18H-SiC (P3m1, trigonal); r²SCAN + spin-orbit coupling; valence-band spin splitting 0.00 meV; CB spin splitting 0.00 meV
Ba2WO5 (Pnma); r²SCAN + spin-orbit coupling; valence-band spin splitting 0.00 meV; valence-band linear Rashba/Dresselhaus spin-splitting coefficient 0.00 eV Å; CB spin splitting 0.00 meV; spin-splitting coefficient α for conduction electrons 0.00 eV Å
NbS2F2 (P-1, triclinic); r²SCAN + spin-orbit coupling; valence-band spin splitting 0.00 meV; valence-band linear Rashba/Dresselhaus spin-splitting coefficient 0.00 eV Å; CB spin splitting 0.00 meV; spin-splitting coefficient α for conduction electrons 0.00 eV Å
NbAgCs2S4 (Fddd, orthorhombic); r²SCAN + spin-orbit coupling; valence-band spin splitting 0.00 meV; valence-band linear Rashba/Dresselhaus spin-splitting coefficient 0.00 eV Å; CB spin splitting 0.00 meV; spin-splitting coefficient α for conduction electrons 0.00 eV Å
Rb12O5F2 (C2/m, monoclinic); r²SCAN + spin-orbit coupling; valence-band spin splitting 0.00 meV; valence-band linear Rashba/Dresselhaus spin-splitting coefficient 0.00 eV Å; CB spin splitting 0.00 meV; spin-splitting coefficient α for conduction electrons 0.00 eV Å
SrRbH2F (P4/mmm, tetragonal); r²SCAN + spin-orbit coupling; valence-band spin splitting 0.00 meV; valence-band linear Rashba/Dresselhaus spin-splitting coefficient 0.00 eV Å; CB spin splitting 0.00 meV; spin-splitting coefficient α for conduction electrons 0.00 eV Å
metanatrolite (Al2Na2Si3O10) (C2, monoclinic); r²SCAN + spin-orbit coupling; valence-band spin splitting 0.00 meV; CB spin splitting 0.00 meV
CoBiSe (P2_13, cubic); r²SCAN + spin-orbit coupling; valence-band spin splitting 170 meV; CB spin splitting 16 meV
Zn2PbCaF8 (I-4, tetragonal); r²SCAN + spin-orbit coupling; valence-band spin splitting 0.00 meV; CB spin splitting 110 meV
Rb4HgAs2 (R-3m); r²SCAN + spin-orbit coupling; valence-band spin splitting 0.00 meV; valence-band linear Rashba/Dresselhaus spin-splitting coefficient 0.00 eV Å; CB spin splitting 0.00 meV; spin-splitting coefficient α for conduction electrons 0.00 eV Å
HgCa2Cl6 (C2/m, monoclinic); r²SCAN + spin-orbit coupling; valence-band spin splitting 0.00 meV; valence-band linear Rashba/Dresselhaus spin-splitting coefficient 0.00 eV Å; CB spin splitting 0.00 meV; spin-splitting coefficient α for conduction electrons 0.00 eV Å
NbMgLaSrO6 (I-4, tetragonal); r²SCAN + spin-orbit coupling; valence-band spin splitting 0.00 meV; CB spin splitting 0.00 meV
Ba4As2S (I-42d); r²SCAN + spin-orbit coupling; valence-band spin splitting 0.00 meV; CB spin splitting 0.00 meV
C14H11ClF3N (P-1, triclinic); r²SCAN + spin-orbit coupling; valence-band spin splitting 0.00 meV; valence-band linear Rashba/Dresselhaus spin-splitting coefficient 0.00 eV Å; CB spin splitting 0.00 meV; spin-splitting coefficient α for conduction electrons 0.00 eV Å
C22H26O6S (Amm2, orthorhombic); r²SCAN + spin-orbit coupling; valence-band spin splitting 0.00 meV; CB spin splitting 0.00 meV
GaLiSi2O6 clinopyroxene (C2/c, monoclinic); r²SCAN + spin-orbit coupling; valence-band spin splitting 0.00 meV; valence-band linear Rashba/Dresselhaus spin-splitting coefficient 0.00 eV Å; CB spin splitting 0.00 meV; spin-splitting coefficient α for conduction electrons 0.00 eV Å
Ba2NbWN5 (Cmc21); r²SCAN + spin-orbit coupling; valence-band spin splitting 41 meV; CB spin splitting 91 meV; spin-splitting coefficient α for conduction electrons 0.80 eV Å
BaZnTeO5 (C2/c); r²SCAN + spin-orbit coupling; valence-band spin splitting 0.00 meV; valence-band linear Rashba/Dresselhaus spin-splitting coefficient 0.00 eV Å; CB spin splitting 0.00 meV; spin-splitting coefficient α for conduction electrons 0.00 eV Å
MgTi2O5 (C2/c); r²SCAN + spin-orbit coupling; valence-band spin splitting 0.00 meV; valence-band linear Rashba/Dresselhaus spin-splitting coefficient 0.00 eV Å; CB spin splitting 0.00 meV; spin-splitting coefficient α for conduction electrons 0.00 eV Å
BaGeSe2 (Pmc21); r²SCAN + spin-orbit coupling; valence-band spin splitting 47 meV; CB spin splitting 12 meV; spin-splitting coefficient α for conduction electrons 0.21 eV Å
PdHgS2 (C2/c, monoclinic); r²SCAN + spin-orbit coupling; valence-band spin splitting 0.00 meV; valence-band linear Rashba/Dresselhaus spin-splitting coefficient 0.00 eV Å; CB spin splitting 0.00 meV; spin-splitting coefficient α for conduction electrons 0.00 eV Å
CoNbO4 (C2/m); r²SCAN + spin-orbit coupling; valence-band spin splitting 0.00 meV; valence-band linear Rashba/Dresselhaus spin-splitting coefficient 0.00 eV Å; CB spin splitting 0.00 meV; spin-splitting coefficient α for conduction electrons 0.00 eV Å
HfCaRb2Te4 (P2/m, monoclinic); r²SCAN + spin-orbit coupling; valence-band spin splitting 0.00 meV; valence-band linear Rashba/Dresselhaus spin-splitting coefficient 0.00 eV Å; CB spin splitting 0.00 meV; spin-splitting coefficient α for conduction electrons 0.00 eV Å
Na2CdTiO4 (I-4); r²SCAN + spin-orbit coupling; valence-band spin splitting 0.00 meV; CB spin splitting 0.00 meV